## Sn2Cu2Ca (Cmcm, #63)
HSE06 results
remark: doubtful: it includes the strain energy of another functional's geometry
energy relative to the C2/m structure: 39.97 meV/atom

## stishovite (SiO2) (P42/mnm)
non-SCC DFTB (tight binding) results
energy relative to the C2/m structure: -47.35 meV/atom

## NbTe2 (Pa-3, #205)
OFR2 results
remark: doubtful: it includes the strain energy of another functional's geometry
energy relative to the C2/m structure: 397.5 meV/atom

## NiPdFe (I4mm, #107)
AM05 results
remark: doubtful: it includes the strain energy of another functional's geometry
energy relative to the C2/m structure: 4.93 meV/atom

## MgBa5 (P4/mmm, #123)
LDA results
remark: doubtful: it includes the strain energy of another functional's geometry
energy relative to the C2/m structure: 4.10 meV/atom

## GeO2 (Fm-3m, #225)
HSE06 results
remark: doubtful: two programs disagree under PBEsol
energy relative to the C2/m structure: 750.0 meV/atom

## Cu5Rh (Amm2, #38)
TM results
remark: doubtful: it includes the strain energy of another functional's geometry
energy relative to the C2/m structure: 22.66 meV/atom

## AsSb (P21/m, #11)
HSE12s results
remark: doubtful: it includes the strain energy of another functional's geometry
energy relative to the C2/m structure: 55.69 meV/atom